Simulation summary

compound	space group	system	functional	result
As4Se3	Pnma	-	HSE06+D3(BJ)	volume 25.7 Å³ per atom
rhombohedral intermetallic FeCo$_{3}$	R$\bar{3}$m	-	HISS	theoretical band gap 0.00 eV
Zn3CdO8	R-3	-	DFT (PBEsol)	hole mass (harmonic mean over directions) 1.125 m_e; shear modulus (Hill average) 57.09 GPa; Young's modulus (Hill average) 151.7 GPa; highest zone-centre vibration of the computed cell 858.0 cm⁻¹; energy of mixing from ZnO2 and CdO2 in the Pa-3 structure 19.82 meV/atom; Poisson's ratio (Hill average) 0.329
orthorhombic RbAu$_{2}$PSe$_{4}$	I222	at a pressure of 1.5 GPa	HSE06 hybrid DFT	lattice constant a 6.406 Å; lattice constant b 8.082 Å; lattice constant c 8.673 Å; density 6.111 g/cm³; mean distance to the nearest neighbour 2.442 Å
tetragonal MgSn$_{3}$O$_{4}$ (magnesium tin oxide)	I4mm	-	rVV10	formation energy -1.67 eV per atom
trigonal Be$_{2}$ZnAs$_{2}$ (beryllium zinc arsenide)	P3m1	-	r2SCAN meta-GGA	formation energy -0.07 eV per atom
KLu2FeS6	R-3	-	r2SCAN meta-GGA	formation energy -1.28 eV per atom
monoclinic LaBrClI	Pm	-	DFT (PBEsol)	lowest optical phonon at the zone centre (negative if imaginary) 62.49 cm⁻¹